DFT results

| crystal | case | method | remark | result |
|---|---|---|---|---|
| gas-phase reaction ZrCl(NH2)3 → ZrCl(NH2)2 + NH2 | - | a collision-limit estimate on PBE0-D3(BJ) | not checked against measurements | log10 of the upper limit to the high-pressure-limit rate constant (s⁻¹) at 200 °C -26.3; log10 of the upper limit to the high-pressure-limit rate constant (s⁻¹) at 300 °C -18.6; log10 of the upper limit to the high-pressure-limit rate constant (s⁻¹) at 400 °C -13.2 |
| amorphous Si3N4 with 4.3×10¹⁴ cm⁻² NH2 and 4.3×10¹⁴ cm⁻² NH | reaction N-H* + RuO4 → N-RuO3(OH)*, 1.16 nm² supercell | HSE06-D3(BJ)//r²SCAN+rVV10 | r2SCAN+rVV10 missed its lab check on barriers; a lower path may exist; a spin crossing wasn't calculated; its edge-sharing tetrahedra may be unusually reactive; one patch of a glass that a learned potential made; the slab has a lower form | E_TS − E(separated reactants) 0.57 eV |
| Hf0.5Zr0.5O2 in the polar orthorhombic Pca2_1 phase | (111) growth plane, -2% biaxial strain, disorder represented by a single quasi-random Hf16Zr16O64 supercell | DFT-r2SCAN | not checked against measurements | ⟨ε^S⟩, static relative permittivity 22.4; through-thickness static dielectric constant at fixed strain 23.8; mean high-frequency relative permittivity 4.89; ε_aa(0) at fixed strain, a being the long axis 19.5; b-axis static k value at fixed strain 24.0; ε_c at fixed strain (static, polar axis) 23.6 |
| F_O defect in a-Ga-Zn-O (Ga/Zn = 2/1) | charge: +1, species: fluoride, F neighbors: Ga 1.95 Å, Ga 2.02 Å, Ga 2.18 Å | DFT-r2SCAN | a learned potential made the glass | highest harmonic vibrational frequency of the defect atoms (host fixed) 434 cm^-1; Bader charge q_Bader of that F -0.79 e |